Simulation summary

DD-RSH-CAM predicts that Ag_Hf in m-hafnium oxide has a shortest Ag–O bond length, q = -2 of 2.05 Å, an off-centre displacement of the Ag atom at charge -2 of 0.47 Å, a shortest Ag–O bond length, q = -3 of 2.25 Å and an off-centre displacement of the Ag atom at charge -3 of 0.10 Å.

HSE06 predicts that Ag_Ti in anatase titanium dioxide (space group I41/amd) has a shortest Ag–O bond length, q = +3 of 1.91 Å, an off-centre displacement of the Ag atom at charge +3 of 0.19 Å, a shortest Ag–O bond length, q = +2 of 1.94 Å, an off-centre displacement of the Ag atom at charge +2 of 0.19 Å, a shortest Ag–O bond length, q = -1 of 2.07 Å and an off-centre displacement of the Ag atom at charge -1 of 0.00 Å.

DD-RSH-CAM predicts that Ag_i in zirconia (ZrO2) (space group Pca21) (remark: this charge state isn't settled) has a shortest Ag–O bond length, q = -2 of 2.27 Å and a shortest Ag–O bond length, q = -3 of 2.22 Å.

r2SCAN predicts that Ag on Si's site in Si2ON2 (space group Cmc21) has a shortest Ag–O bond length, q = +1 of 1.95 Å, an off-centre displacement of the Ag atom at charge +1 of 0.43 Å, a shortest Ag–O bond length, q = 0 of 1.96 Å, an off-centre displacement of the Ag atom at charge 0 of 0.48 Å, a shortest Ag–N bond length, q = -1 of 1.95 Å and an off-centre displacement of the Ag atom at charge -1 of 0.51 Å.